Calculated properties

When CaHf₂P₃ in P3̄m1 is calculated with r²SCAN, the imaginary dielectric function ε2 (interband only) at 0.5 eV is 5.0, the imaginary dielectric function ε2 (interband only) at 0.75 eV is 8.4, the imaginary dielectric function ε2 (interband only) at 1 eV is 11, the imaginary dielectric function ε2 (interband only) at 1.25 eV is 24, the imaginary dielectric function ε2 (interband only) at 1.5 eV is 11 and the imaginary dielectric function ε2 (interband only) at 2 eV is 5.0.
When C₁₂H₁₀Cl₂HgN₄O₂ in P2/c is calculated with r2SCAN+rVV10, the me* is 2.60 m_e.
We ran r²SCAN on Ag₂F₈PuSr in Pmmm and found that its V/N is 15 Å³/atom.
We ran r²SCAN on ordered ZnGa₀.₂₅Al₁.₇₅ in P3̄m1 and found that its reflectance dip wavelength is 670 nm and its R_min at the reflectivity dip is 84 %.
When Ag₆F₁₂U in R3̄ is calculated with r²SCAN, the net magnetic moment μ is 0.1 μB/atom.
When YInGeS4 in P21 is calculated with r2SCAN+rVV10 shifted to the HSE06 gap, the calculated absorption onset relative to the band gap is 0.35 eV, the direct optical absorption onset E_onset at 10 μm⁻¹ is 3.10 eV, the direct-transition absorption coefficient α(589 nm) is 0.00 per μm and the ideal solar cell efficiency for a 0.5 μm thick absorber with direct absorption only is 12.1 %.
When η-phase Fe₂OTi₄ is calculated with r²SCAN, the imaginary dielectric function ε2 (interband only) at 0.5 eV is 68, the imaginary dielectric function ε2 (interband only) at 0.75 eV is 54, the imaginary dielectric function ε2 (interband only) at 1 eV is 41, the imaginary dielectric function ε2 (interband only) at 1.25 eV is 38, the imaginary dielectric function ε2 (interband only) at 1.5 eV is 30 and the imaginary dielectric function ε2 (interband only) at 2 eV is 20.
We ran r²SCAN on CaFLiO₆Ta₂ in Imma and found that its ⟨V_Bader⟩(Li) is 4.2 Å^3, its ⟨V_Bader⟩(Ca) is 12.2 Å^3, its ⟨V_Bader⟩(Ta) is 8.8 Å^3, its ⟨V_Bader⟩(O) is 14.5 Å^3 and its ⟨V_Bader⟩(F) is 17.8 Å^3.
When AlGd₂Ge₂ in C2/c is calculated with r²SCAN, the real part of the dielectric constant at a wavelength of 633 nm is 5.0 and the imaginary part of the dielectric function at 633 nm is 18.
When Ir₂Ni₂V in C2/m is calculated with r²SCAN, the V 3d electron count per atom (filled states) is 3.9, the occupied V 3d band center relative to the Fermi level is -2.51 eV, the Ni 3d electron count per atom (filled states) is 8.8, the occupied Ni 3d band center relative to the Fermi level is -2.12 eV, the Ir 5d electron count per atom (filled states) is 7.9 and the occupied Ir 5d band center relative to the Fermi level is -3.82 eV.
When AlGe₃La₂Zn₄ in P4̄m2 is calculated with r²SCAN, the main component Vzz of the EFG tensor at La is 4.94 ×10²¹ V/m², the lanthanum electric field gradient (EFG) asymmetry parameter is 0.70, the abs(CQ) for La is 24.6 MHz, the frequency of the uppermost La NQR line is 4.99 MHz, the main component Vzz of the EFG tensor at Al is -3.11 ×10²¹ V/m² and the aluminum electric field gradient (EFG) asymmetry parameter is 0.00.
We ran r2SCAN + SOC on BaGeLi₂STe₃ in Cm and found that its spin-splitting energy ΔE (VB) is 14 meV, its spin-splitting parameter α of the valence band is 0.19 eV Å, its conduction-electron spin splitting is 5 meV and its conduction-band spin-splitting coefficient α is 0.19 eV Å.
When C₂H₉N₄O₄PS in P1̄ is calculated with r2SCAN+rVV10, the E_hull is 49 meV/atom, the cohesive energy of the solid is 4.30 eV atom⁻¹ and the density is 1.72 g/cm3.
We ran r²SCAN on scheelite-type O₄VY and found that its C11 is 257 GPa, its C12 is 128 GPa, its C13 is 103 GPa, its C33 is 223 GPa, its C44 is 60.9 GPa and its C66 is 76.6 GPa.
We ran r²SCAN on Al₅Cu₅Sr₂ in Pmmm and found that its real part of the dielectric constant at a wavelength of 633 nm is -4.4 and its imaginary part of the dielectric function at 633 nm is 20.
We ran r²SCAN on Co₂Ge₄La₃ in C2/m and found that its net magnetic moment μ is 0.0 μB/atom.